Task: estimate the HSE06 result for C8H10N8O4Zn2 [C2/c].
Answer: theoretical minimum direct energy gap 5.38 eV and theoretical band gap in the presence of spin-orbit coupling 5.38 eV